First-principles data

MgCu₂GeTe₄ (I-42m), temperature: 900, bands: hse06, carriers: holes, doping: 19 by perturbation theory (r²SCAN) → ion-clamped dielectric constant passed to AMSET 12.4
CdI2-type silicon disulfide (P-3m1) by perturbation theory (r²SCAN) → ion-clamped dielectric constant passed to AMSET 6.2
Ca4Ag2O7 (P21/c) by perturbation theory (r²SCAN+U) → ion-clamped dielectric constant passed to AMSET 6.7
GaCdPS (R3m) by perturbation theory (r²SCAN) → ion-clamped dielectric constant passed to AMSET 7.4
Lu6UO12 (R-3) by perturbation theory (r²SCAN) → ion-clamped dielectric constant passed to AMSET 4.3
Al₄CdSb₄S (I-4), temperature: 600, bands: hse06, carriers: holes, doping: 19 by perturbation theory (r²SCAN) → ion-clamped dielectric constant passed to AMSET 10.4
Cu₂SiSe₃ (Cc) by perturbation theory (r²SCAN) → ion-clamped dielectric constant passed to AMSET 10.3
Ga₂SiSe (I-42d) by perturbation theory (r²SCAN) → ion-clamped dielectric constant passed to AMSET 11.1
ZnMg₂As₂ (P3m1) by perturbation theory (r²SCAN) → ion-clamped dielectric constant passed to AMSET 10.8
BaMg2S3 (Immm) by perturbation theory (r²SCAN) → ion-clamped dielectric constant passed to AMSET 4.6
lithium metavanadate (LiVO₃) (R-3) by perturbation theory (r²SCAN) → ion-clamped dielectric constant passed to AMSET 5.0
Cu₂Sr₄O₇ (C2/m), temperature: 900, bands: hse06, carriers: electrons, doping: 19 by perturbation theory (r²SCAN+U) → ion-clamped dielectric constant passed to AMSET 4.7